Q: What does LDA give for Ti2CO (R3m, no. 160)?
A: The density of states within about 0.2 eV of the Fermi level is 0.219 states/eV per atom and the mean Fermi velocity is 2.938 10⁵ m/s.

Task: estimate the AM05+U+SOC result for H4NiO2Br2 (C2/m).
Answer: magnetic moment 0.22 μB/atom

Task: estimate the PET-OMAD-S (machine-learned potential) result for Ga3BP4 (Pmm2, no. 25).
Answer: shear modulus (Hill average) 56.77 GPa, Young's modulus (Hill average) 141.4 GPa, Poisson's ratio (Hill average) 0.246, Vickers hardness (empirical estimate) 8.572 GPa, longitudinal speed of sound in a polycrystal 6.442 km/s and transverse speed of sound in a polycrystal 3.741 km/s

Q: What does r2SCAN+D3(BJ)-ATM+SOC give for Au3Ag (Cmmm)?
A: The density of states within about 0.2 eV of the Fermi level is 0.288 states/eV per atom and the mean Fermi velocity is 11.75 10⁵ m/s.

Task: estimate the HSE06 result for TaNi3 (Fmmm, no. 69).
Answer: calculated band gap 0.00 eV

Q: What does WC give for V5Mo (P-3m1, no. 164)?
A: The density of states within about 0.2 eV of the Fermi level is 1.461 states/eV per atom.

Task: estimate the PET-OMat-S+D3(BJ) (machine-learned potential) result for Al8As7Sb (P-4m2).
Answer: volume 23.5 Å³/atom

Task: estimate the r2SCAN+D3(BJ)-ATM result for ZrCuPdAl (F-43m, no. 216).
Answer: calculated band gap 0.00 eV

Q: What does rVV10 give for C2H2O4 (P21/c) (remark: without LO-TO splitting)?
A: The highest zone-center phonon is 2816 cm-1.

Task: estimate the PBEsol result for MgYAuGa (F-43m, no. 216) (remark: doubtful).
Answer: density of states within about 0.2 eV of the Fermi level 0.335 states/eV per atom and mean Fermi velocity 8.340 10⁵ m/s

Task: estimate the r2SCAN result for Rb6H4IBr (C2/m, no. 12).
Answer: volume 33.4 Å³/atom

Q: What does r2SCAN give for Mg3ZnSi2O8 (P-3m1)?
A: The lowest optical phonon at the zone centre (negative if imaginary) is 131.1 cm⁻¹, the mean lattice thermal conductivity at 300 K is 4.683 W/(m K), the lattice thermal conductivity across the c axis at 300 K is 3.372 W/(m K), the lattice thermal conductivity along the c axis at 300 K is 7.306 W/(m K) and the mean lattice thermal conductivity at 300 K with a single isotope of each element is 4.778 W/(m K).

Task: estimate the PBEsol result for BGaAlP3 (P3m1, no. 156) (remark: doubtful).
Answer: mean electronic relative permittivity 10.15 and long-wavelength refractive index (mean over directions) 3.186

Q: What does BEEF-vdW give for Ti2VMoC4 (R3m, no. 160)?
A: The volume is 9.9 Å³/atom.

Q: What does PET-MAD-S 1.6+D3(BJ) (machine-learned potential) give for ZnCdTe2 (Cm, no. 8)?
A: The formation energy is -0.55 eV/atom.

Q: What does r2SCAN give for Zr2N (I41/amd, no. 141)?
A: The lowest optical phonon at the zone centre (negative if imaginary) is 159.8 cm⁻¹.